compound & symmetry & system & method & remark & result \\
\hline
gaseous ZrCl & - & - & ωB97M-V//PBE0-D3(BJ) & spin-orbit coupling is treated only roughly; a ground state's spin is unsure & broken-symmetry doublet–quartet energy difference, E(BS doublet) − E(quartet) 0.8 kJ mol⁻¹ \\
Si(OEt)4 adsorbed on 4H-SiC(0001), with one OH on each top Si atom & - & not dissociated, surface concentration 0.56E14 cm-2 & rev-vdW-DF2//r²SCAN+rVV10 & not checked against measurements; an idealized termination & adsorption energy (negative if bound) -0.79 eV \\
fluorine incorporated in place of oxygen in an amorphous oxide of In, Ga and Zn in the atomic ratio 4:2:3 & - & on O site, pre-defect bond distances to Ga/Zn/In = 1.80/1.89/2.14 Å & hybrid DFT (HSE06) & a learned potential made the glass; not checked against measurements; one site in one model & incorporation energy of ½F₂ into the O vacancy (initial charge 0, final charge +1, Fermi energy at the CBM, negative if exothermic) -4.08 eV; incorporation energy of ½F₂ into the O vacancy (initial charge +2, final charge +1, Fermi energy at the CBM, negative if exothermic) -4.19 eV \\
indium(III) phosphide & No. 216 & shear plane (001), shear direction [100], remaining stresses zero & HSE06 on r²SCAN geometries & the same calculation in r2SCAN missed its lab check; a rough estimate, from a coarse k-mesh & estimated ideal shear strength (ISS) at the peak strain from r2SCAN 12.1 GPa \\